Relaxed structures from a DFT study of these cases:
- Sn on Zn's site with added H near the interface of amorphous Al2O3 on ZnO(11-20)
- Sn on Zn's site near the interface of amorphous Al2O3 on ZnO(11-20)

They can include metastable forms and reference structures, such as a clean host or a free molecule. Learned potentials proposed many of the starting structures, and made any amorphous part.

A periodic cell (Al50HO139SnZn63, charge +2, net moment 1 μB), relaxed in HSE06:
254
Lattice="11.2082 0 0 0 10.4233 0 0 0 24.4161" pbc="T T T"
Zn 7.552 2.705 0.237
O 9.651 1.778 0.534
O 3.932 7.171 0.483
Zn 3.828 5.166 0.588
O 7.543 10.056 0.592
Zn 9.535 10.238 0.572
Zn 1.845 2.636 0.732
O 1.847 4.644 0.73
O 7.548 4.605 0.688
O 3.774 2.107 0.796
O 9.447 7.311 0.807
Zn 1.994 7.94 0.779
Zn 7.606 7.952 0.83
O 1.995 9.84 0.778
Zn 3.737 0.099 0.913
Zn 9.289 5.281 0.916
O 6.696 2.087 2.184
Zn 10.324 2.541 2.232
Zn 6.624 5.196 2.241
Zn 6.7 0.137 2.305
O 1.018 1.988 2.331
O 10.383 4.542 2.347
O 4.708 4.657 2.265
O 6.659 7.2 2.345
Zn 4.807 7.807 2.25
O 4.85 9.799 2.318
O 10.362 9.794 2.32
Zn 1.014 10.42 2.319
Zn 4.856 2.689 2.369
O 1.098 7.192 2.406
Zn 10.453 7.836 2.411
Zn 1.014 5.237 2.457
Zn 7.583 2.623 3.847
O 3.87 1.967 3.915
O 9.446 1.968 3.898
Zn 1.99 2.572 3.941
O 7.553 4.597 3.923
Zn 3.848 5.224 3.942
O 3.879 7.203 3.894
O 7.58 9.791 3.903
Zn 3.871 10.403 3.931
Zn 9.446 10.412 3.938
O 1.995 4.554 3.992
Zn 9.429 5.173 3.976
O 9.458 7.157 3.971
Zn 2.015 7.835 4.006
Zn 7.588 7.802 3.964
O 1.993 9.808 3.962
O 6.67 1.955 5.505
Zn 4.804 2.587 5.527
Zn 10.383 2.563 5.521
Zn 6.653 5.183 5.55
Zn 4.798 7.776 5.545
O 4.799 9.757 5.545
Zn 6.668 10.396 5.538
O 1.046 1.941 5.559
O 10.391 4.543 5.582
O 4.776 4.567 5.569
Zn 1.051 5.172 5.603
O 1.062 7.154 5.602
O 6.663 7.164 5.592
Zn 10.395 7.774 5.578
O 10.377 9.758 5.572
Zn 1.034 10.387 5.562
O 3.862 1.934 7.148
Zn 7.598 2.548 7.126
Zn 3.83 10.385 7.099
O 9.465 1.919 7.164
Zn 1.984 2.552 7.16
O 1.991 4.526 7.223
O 7.588 4.53 7.176
Zn 3.856 5.148 7.209
Zn 9.464 5.146 7.202
O 3.866 7.132 7.185
O 9.462 7.128 7.199
Zn 1.995 7.756 7.212
Zn 7.596 7.761 7.205
O 1.971 9.743 7.204
O 7.582 9.742 7.18
Zn 9.449 10.364 7.193
Zn 4.841 2.573 8.711
O 1.054 1.92 8.809
O 6.688 1.902 8.786
Zn 10.377 2.522 8.778
O 10.399 4.498 8.841
Zn 1.066 5.114 8.84
Zn 6.667 5.152 8.779
O 1.057 7.1 8.849
Zn 4.808 7.651 8.808
Zn 10.398 7.748 8.789
O 4.792 9.698 8.753
Zn 6.729 10.346 8.821
Zn 0.972 10.371 8.76
O 4.79 4.531 8.875
O 6.69 7.135 8.876
O 10.343 9.73 8.872
O 3.914 1.866 10.346
Zn 2.051 2.574 10.346
O 9.446 1.864 10.432
Zn 7.611 2.57 10.387
O 7.58 4.531 10.404
Zn 9.462 5.108 10.447
O 9.481 7.092 10.412
Zn 2.037 7.628 10.422
O 1.856 9.66 10.447
Sn 3.779 10.301 10.393
O 2.03 4.534 10.498
O 3.908 7.056 10.474
Zn 7.608 7.738 10.493
O 7.59 9.713 10.488
Zn 9.451 10.297 10.54
Zn 3.95 5.045 10.591
H 5.504 1.838 11.236
O 6.29 1.854 11.827
O 4.892 9.538 11.791
O 1.157 1.835 12.004
Zn 10.462 2.454 11.959
Zn 10.419 7.659 11.999
O 10.505 4.426 12.059
Zn 6.747 5.114 12.094
Zn 1.131 5.162 12.149
Zn 4.851 7.628 12.145
O 1.151 7.187 12.212
Zn 0.978 10.267 12.22
Zn 6.635 10.252 12.166
O 6.775 7.122 12.317
O 10.296 9.611 12.297
O 4.848 4.631 12.379
O 8.063 4.224 13.178
O 2.521 9.494 13.23
Zn 5.143 2.76 13.273
O 9.296 6.652 13.293
Al 2.015 2.532 13.426
O 9.378 1.622 13.499
O 3.525 1.682 13.46
O 2.365 4.282 13.47
O 3.654 6.88 13.52
Al 9.728 4.947 13.619
Al 2.178 7.815 13.551
O 7.778 9.449 13.563
Al 7.843 7.623 13.697
Al 3.867 5.159 13.911
Al 9.509 9.951 14.028
Al 8.212 2.811 14.135
Al 3.658 0.071 14.168
O 0.569 2.886 14.354
O 0.145 5.538 14.395
O 5.322 10.228 14.444
O 11.194 0.168 14.575
O 6.726 2.087 14.714
Al 10.569 1.795 14.889
O 4.849 4.076 14.949
O 9.706 8.394 15.014
O 9.437 3.689 15.131
Al 10.923 7.094 15.117
O 1.217 8.07 15.05
Al 6.841 0.175 15.205
Al 1.337 4.336 15.272
O 7.438 7.163 15.334
O 8.646 0.277 15.552
O 2.59 0.198 15.671
O 2.868 5.503 15.697
Al 1.029 9.757 15.725
O 2.43 2.936 15.971
Al 6.04 3.145 16.037
O 4.968 7.702 16.296
O 6.882 4.735 16.399
Al 6.264 6.429 16.529
Al 8.768 7.609 16.52
O 10.365 1.835 16.641
Al 3.629 4.065 16.612
O 10.255 6.61 16.676
Al 10.131 3.568 16.791
O 0.43 4.444 16.846
Al 3.161 1.47 16.91
O 6.406 10.325 16.917
O 4.65 2.578 17
Al 3.527 6.77 16.982
Al 9.553 0.202 17.121
O 0.029 9.782 17.215
O 7.245 2.498 17.291
O 4.706 5.445 17.482
Al 5.095 9.114 17.584
O 1.834 6.84 17.709
O 8.909 8.926 17.712
O 3.979 0.037 17.845
O 7.402 6.953 17.808
Al 7.528 4.133 17.91
Al 0.262 5.963 17.965
O 9.257 4.323 18.129
Al 7.015 1.024 18.227
O 2.159 1.52 18.45
O 2.961 4.042 18.487
O 3.996 7.886 18.458
O 8.729 0.775 18.623
Al 11.156 9.035 18.849
Al 7.707 8.316 18.889
Al 4.597 4.519 19.034
Al 1.436 3.044 19.054
O 10.753 7.305 19.117
O 6.249 9.311 19.117
Al 2.89 0.1 19.215
O 6.335 4.118 19.212
Al 2.452 7.666 19.159
O 1.691 9.224 19.302
O 10.963 2.419 19.404
O 0.551 4.761 19.378
Al 10.066 3.963 19.754
O 6.338 1.48 19.93
Al 9.742 1.286 20.084
O 10.439 9.968 20.161
O 8.704 2.817 20.27
O 2.188 6.674 20.495
O 8.19 7.791 20.476
Al 5.747 10.312 20.508
Al 7.031 3.102 20.555
Al 9.821 7.003 20.639
O 4.149 4.791 20.704
Al 2.272 4.885 20.739
O 3.957 10.307 20.664
O 1.931 3.098 20.8
O 9.556 5.26 20.871
O 11.05 7.699 21.748
O 6.871 4.401 21.763
O 6.673 9.661 21.846
O 10.137 1.177 21.933
Al 10.9 9.942 21.937
O 1.405 0.2 21.971
Al 1.696 2.001 22.14
Al 5.277 5.1 22.058
O 5.459 6.858 22.102
Al 7.108 7.8 22.108
Al 1.594 7.16 22.154
Al 3.148 10.134 22.342
O 1.8 5.329 22.383
Al 8.696 4.969 22.473
O 2.939 8.303 22.517
O 3.33 1.588 22.677
O 8.505 6.809 22.718
O 8.801 3.32 23.031
Al 10.129 2.283 23.322
O 0.688 2.753 23.415
O 4.603 4.183 23.433
Al 4.584 7.934 23.392
O 10.166 9.261 23.42
Al 10.211 7.413 23.544
O 6.139 1.585 23.595
Al 4.571 2.407 23.641
O 10.296 5.351 23.579
O 4.53 9.82 23.559
Al 6.367 10.169 23.609
Al 0.827 5.171 23.798
O 6.393 8.24 23.785
O 0.856 7.046 23.905
